Simulation summary

* clean Al(111) surface, N atom (bonded to 2 C and Hf; one of 2 alike) of intact adsorbed Hf(NEtMe)4, coverage 0.69 × 10¹⁴ cm⁻²: RPBE ΔSCF on r²SCAN+rVV10 geometries (remark: its lab check passed, but had no case like this; the hole is probably overscreened in this small cell) E_B(N 1s) (E_F = 0, calibrated to one experimental line) 398.60 eV
* nitrided GeO₂ film on the Ge(001) substrate, N atom (bonded to 3 Ge at 1.82 to 1.92 Å; 3.7 Å from the defect's centre; 0.9 Å into the amorphous GeO2 from the interface) at a Ge dangling bond (backed by three Ge) (charge -1; 0.5 Å into the Ge from the interface) in a stack: r²SCAN ΔSCF on HSE06 geometries (remark: atoms' shifts narrowly missed their lab check; one small model of the interface) Ge-VBM-referenced N 1s binding energy E_b with single-line calibration to experiment 397.35 eV
* β-Si₃N₄ (0001) facet functionalized with OH at 6.0/nm² and NH at 6.0/nm², N atom (in C11H24N3Zr; bonded to H, 2 C and Zr) of reacted ZrCp(NMe2)3 (turned into C11H24N3Zr (with H from the slab, on O)), coverage 0.67 × 10¹⁴ cm⁻²: r²SCAN ΔSCF on r²SCAN+rVV10 geometries (remark: its lab check passed, but had no case like this; the surface is metastable, as it has a lower form; other products may be lower) N 1s binding energy (referenced to the vacuum level of the adsorbate-free surface, calibrated to one measured line) 405.12 eV, N 1s binding energy shift relative to the substrate peak 2.29 eV, initial-state N 1s chemical shift referenced to the substrate signal 1.46 eV, N 1s XPS shift due to final-state effects, measured from the substrate's own peak 0.83 eV
* Si(100)-2×1 surface saturated with H–Si–Si–OH dimers, all oriented the same way within a row, N atom (in a molecule with no bond to the surface; bonded to 3 C; one of 2 alike) of intact adsorbed 1,3-dimethylimidazol-2-ylidene, coverage 0.85 × 10¹⁴ cm⁻²: PBEsol ΔSCF on r²SCAN+rVV10 geometries (remark: the surface is metastable, as it has a lower form; at best metastable, as a reacted form is lower; less sure, as electrons probably drifted into a level that the hole pulls down) N 1s binding energy (referenced to the vacuum level of the adsorbate-free surface, calibrated to one measured line) 406.16 eV
* α-cristobalite SiO₂(101) surface with 4.9 single silanol groups per nm², N atom (in a molecule with no bond to the surface; bonded to 2 C and Zr; accepting an H bond from O; one of 3 alike) of intact adsorbed ZrCp(NMe2)3, coverage 0.61 × 10¹⁴ cm⁻²: PBEsol ΔSCF on r²SCAN+rVV10 geometries (remark: its lab check passed, but had no case like this; at best metastable, as a reacted form is lower) N 1s binding energy (referenced to the vacuum level of the adsorbate-free surface, calibrated to one measured line) 403.72 eV
* bare Cu(100), N atom (in N2; bonded to N, and to Cu of the surface) of reacted N2O (split into N2 (on Cu) and O (on Cu)), coverage 0.99 per nm²: RPBE ΔSCF on r²SCAN+rVV10 geometries (remark: other products may be lower) E_B(N 1s) (E_F = 0, calibrated to one experimental line) 400.41 eV
* TiN(111)/o-Hf₀.₅Zr₀.₅O₂/TiN(111) capacitor with 5.6 excess O atoms/nm², N atom (bonded to 6 Ti at 2.15 to 2.17 Å; 3.0 Å from the defect's centre; 3.5 Å into the electrode from the electrode's outer plane that the polarization points away from) at O on N's site (3.5 Å into the electrode from the electrode's outer plane that the polarization points towards) in a stack: r²SCAN ΔSCF (remark: atoms' shifts narrowly missed their lab check; one small model of the interface; the oxide has a head-to-head domain wall) N 1s core-electron binding energy (CEBE) from the Fermi level, with one-line calibration to experiment 396.99 eV, N 1s binding energy shift with respect to the average peak position within the electrode without the defect 0.01 eV
* hydroxylated α-Al₂O₃(0001) surface with 15.3 bridging OH groups per nm², N atom (bonded to 2 C and In; accepting an H bond from O; one of 3 alike) of intact adsorbed In(NMe2)3, coverage 0.73 × 10¹⁴ cm⁻²: r²SCAN ΔSCF on r²SCAN+rVV10 geometries (remark: its lab check passed, but had no case like this) N 1s binding energy (referenced to the vacuum level of the adsorbate-free surface, calibrated to one measured line) 402.29 eV
* clean, distorted cubic TaN(100) surface, N atom (bonded to 2 C and Hf) of intact adsorbed Hf(NEtMe)4, coverage 0.65 × 10¹⁴ cm⁻²: r²SCAN ΔSCF on r²SCAN+rVV10 geometries (remark: its lab check passed, but had no case like this; the thin slab distorts; the surface is metastable, as it has a lower form; the slab is probably too thin, so it may be 0.4 eV off; the hole is probably overscreened in this small cell; a charge-transfer final state, so the main line may lie higher) E_B(N 1s) (E_F = 0, calibrated to one experimental line) 399.09 eV, N 1s binding energy shift relative to the substrate peak 0.67 eV, N 1s XPS shift due to final-state effects, measured from the substrate's own peak 1.64 eV
* (001)-oriented monoclinic ZrO₂ after surface hydroxylation (7.5 × 10¹⁴ OH/cm² in bridging sites), N atom (in C12H29N3Ta; bonded to 2 C and Ta, and to Zr of the surface) of the adsorbed product of the step O-H* + Ta(NtBu)(NEt2)3 → O-Ta(NtBu)(NEt2)2* + HNEt2, coverage 0.93 × 10¹⁴ cm⁻²: PBEsol ΔSCF on r²SCAN+rVV10 geometries (remark: its lab check passed, but had no case like this; the product may have lower forms) N 1s binding energy (referenced to the vacuum level of the adsorbate-free surface, calibrated to one measured line) 402.68 eV
* bare (101̄0) face of GaN, N atom (in H7NSi3; bonded to 3 Si) of reacted trisilylamine (split into H7NSi3 (on N) and 2 × H (on Ga)), coverage 1.01 × 10¹⁴ cm⁻²: PBEsol ΔSCF on r²SCAN+rVV10 geometries (remark: its lab check passed, but had no case like this; other products may be lower) N 1s binding energy (referenced to the vacuum level of the adsorbate-free surface, calibrated to one measured line) 403.31 eV, N 1s binding energy shift relative to the substrate peak 1.23 eV
* amorphous HfO2 with 6.7 F per nm², N atom (bonded to 2 C and Hf; one of 2 alike) of intact adsorbed Hf(NMe2)4, coverage 0.84 per nm²: PBEsol ΔSCF on r²SCAN+rVV10 geometries (remark: its lab check passed, but had no case like this; one small patch, and a learned potential made the glass; the surface is metastable, as it has a lower form) N 1s binding energy (referenced to the vacuum level of the adsorbate-free surface, calibrated to one measured line) 403.90 eV
* sandwich of non-crystalline HfO₂ between TaN(001) slabs (oxygen content raised by 4.8 atoms per nm²), N atom (bonded to 5 Ta at 2.18 to 2.29 Å; 3.2 Å from the defect's centre; in the electrode's outer plane) at N on O's site (2.1 Å into the amorphous HfO2 from the electrode's outer plane) in a stack: r²SCAN ΔSCF (remark: atoms' shifts narrowly missed their lab check; one small model of the interface; the stack has a lower, rebuilt form; includes a wider rearrangement of the stack) N 1s core-electron binding energy (CEBE) from the Fermi level, with one-line calibration to experiment 397.83 eV, N 1s binding energy shift with respect to the average peak position within the electrode without the defect -0.20 eV
* hydroxylated anatase TiO₂(001) at a terminal OH coverage of 4.7 nm⁻², N atom (in C6H16N, which has no bond to the surface; bonded to H and 3 C; donating an H bond to O) of reacted NEt3 (turned into C6H16N (with H from the slab, with no bond to the surface)), coverage 0.78 × 10¹⁴ cm⁻²: PBEsol ΔSCF on r²SCAN+rVV10 geometries (remark: the real surface's full reconstruction is left out; other products may be lower) N 1s binding energy (referenced to the vacuum level of the adsorbate-free surface, calibrated to one measured line) 407.26 eV
* bare (110) face of In₀.₅Ga₀.₅As, N atom (bonded to 2 C and Si) of intact adsorbed SiMe2(NMe2)2, coverage 0.69 × 10¹⁴ cm⁻²: HSE06 ΔSCF on r²SCAN+rVV10 geometries (remark: its lab check passed, but had no case like this; the alloy is an ordered stand-in) N 1s binding energy (referenced to the vacuum level of the adsorbate-free surface, calibrated to one measured line) 403.68 eV
* a-InGaZnO₄ (6.9 OH/nm²), N atom (in C6H17HfN2O; bonded to 2 C and Hf) of the adsorbed product of the step O-Hf(NEtMe)3* + H2O → O-Hf(NEtMe)2(OH)* + HNEtMe (earlier: Hf(NEtMe)4 binds at O-H and loses NEtMe as HNEtMe), coverage 0.86 × 10¹⁴ cm⁻²: r²SCAN ΔSCF on r²SCAN+rVV10 geometries (remark: its lab check passed, but had no case like this; one small patch, and a learned potential made the glass; the surface is metastable, as it has a lower form; the product may have lower forms) N 1s binding energy (referenced to the vacuum level of the adsorbate-free surface, calibrated to one measured line) 401.75 eV